DFT results

HSE06 with spin-orbit coupling run on Ag2CuSbS4 (space group I-42m) finished: calculated Eg = 0.67 eV
r²SCAN run on tetragonal La4Ru (space group I4_1/amd) finished: reaction energy for releasing solid La = 0.13 eV per La atom